SCAN+rVV10 gives BaSr2V3O9 (space group P-3m1) (remark: doubtful: it includes the strain energy of another functional's geometry) an energy of mixing from BaVO3 and SrVO3 in the Pm-3m structure of 12.62 meV/atom.